First-principles data

DFT-r2SCAN predicts that Cr2Pd2AgAu3 in #69 has a formation energy of -0.1 eV/atom.
DFT (LDA) predicts that CaAg2GaS4 in #121 (remark: doubtful: it includes the strain energy of another functional's geometry) has a formation energy of -0.9 eV/atom.